Computed values

orthorhombic SrHfO₃ (space group Cmcm, orthorhombic), +3% (001) biaxial strain | DD-r2SCANH+SOC | calculated band gap 5.62 eV; vs observed: unstrained SrHfO3 (cubic perovskite, Pm-3m): band gap 6.1 eV
Co4Al3Sn (space group P4/mmm) | DFT (PBEsol) | density of states within about 0.2 eV of the Fermi level 0.548 states/eV per atom | shear modulus (Hill average) 93.08 GPa | Young's modulus (Hill average) 239.1 GPa | elastic constant C11 308.6 GPa | elastic constant C12 109.0 GPa | elastic constant C13 138.7 GPa
monoclinic Mg₄S₃Te (space group Cm, monoclinic) | PET-OMat-S (machine-learned potential) | lowest optical phonon at the zone centre (negative if imaginary) 56.53 cm⁻¹
LaAu2ZnAl2 (space group P-3m1) | r2SCAN+D3(BJ) | volume 19.8 Å³/atom
monoclinic MgZnS₂ (space group Cm, monoclinic) | HSE06 hybrid DFT | calculated band gap 3.87 eV
rhombohedral Co₂NiGe₂ (space group R3m, rhombohedral) | RPA@PBEsol (remark: doubtful: it includes the strain energy of another functional's geometry) | energy of formation -0.01 eV/atom
trigonal GeSi₅ (space group P3m1, trigonal), -2.25% (0001) biaxial strain | GFN1-xTB (tight binding) | volume 21.6 Å³/atom
MgLaCuP2 (space group P3m1), -2.4% biaxial strain in the (11-20) plane | r2SCAN meta-GGA | volume 20.0 Å³/atom
monoclinic NiBi₂ (space group C2/m, monoclinic), uniaxial strain ∥ [001]: +1.6% | r2SCAN meta-GGA | density of states within about 0.2 eV of the Fermi level 0.462 states/eV per atom | energy relative to the unstrained cell 0.932 meV/atom | uniaxial stress, positive in tension 0.840 GPa
gamma′-TiCo₃, +0.75% (001) biaxial strain | SOGGA | lowest optical phonon at the zone centre (negative if imaginary) 191.6 cm⁻¹
orthorhombic Hg₃ZnSeTe₃ (space group Pmm2, orthorhombic) | HSE06 hybrid DFT | calculated smallest direct gap 0.312 eV
hexagonal MgScAu₂ (space group P6₃/mmc, hexagonal) | PET-MAD-S 1.6 (machine-learned potential) | bulk modulus 92 GPa
Ba2CaRuS6 (space group I4/m) | r2SCAN meta-GGA | bulk modulus 63 GPa
In3GaSb4 (space group P-43m) | LC-ωPBE | calculated band gap 4.32 eV
tetragonal Ba₂SbZnN (space group P4/mmm, tetragonal) | optB88-vdW | lowest optical phonon at the zone centre (negative if imaginary) 40.16 cm⁻¹
monoclinic Mg₆TeS₄Se (space group Cm, monoclinic) | DFT (PBEsol) | lowest optical phonon at the zone centre (negative if imaginary) 62.37 cm⁻¹ | mean electronic relative permittivity 4.596 | long-wavelength refractive index (mean over directions) 2.144
tetragonal CdHg₂SeTe₂ (space group I-4m2, tetragonal) | DFT-LDA (remark: without LO-TO splitting) | top optical phonon 165 cm-1
tetragonal Sr₃Sc₂O₅S (space group P4/mmm, tetragonal) | r2SCAN meta-GGA (remark: without LO-TO splitting) | top optical phonon 742 cm-1
monoclinic In₅Ga (space group C2/m, monoclinic) | SevenNet-l3i5 (machine-learned potential) | lowest optical phonon at the zone centre (negative if imaginary) -35.48 cm⁻¹
CuNiO2 (space group C2/m), +1% biaxial strain in the (001) plane, other dimensions held | N12 | density of states within about 0.2 eV of the Fermi level 0.320 states/eV per atom | mean Fermi velocity 2.409 10⁵ m/s | spin polarisation near the Fermi level 89.69 % | largest spin moment on one atom 1.061 μB | energy relative to the unstrained cell 1.904 meV/atom | mean in-plane stress, positive in tension 3.857 GPa
TaNb3V (space group Cm) | PET-MAD-S 1.6 (machine-learned potential) | transverse speed of sound in a polycrystal 1.550 km/s | elastic Debye temperature 202.2 K
cubic VMnAl₂ (space group F-43m, cubic) | PET-OMat-S (machine-learned potential) (remark: without LO-TO splitting) | top optical phonon 399 cm-1
tetragonal Ir₃Ga₂Al (space group P4/mmm, tetragonal) | HSE06 hybrid DFT | density of states within about 0.2 eV of the Fermi level 0.180 states/eV per atom | shear modulus (Hill average) 96.75 GPa | Young's modulus (Hill average) 257.2 GPa | elastic constant C11 393.5 GPa | elastic constant C12 178.1 GPa | elastic constant C13 187.5 GPa
trigonal Pb₂SnS₂Se (space group P3m1, trigonal) | optPBE-vdW | lowest optical phonon at the zone centre (negative if imaginary) 33.92 cm⁻¹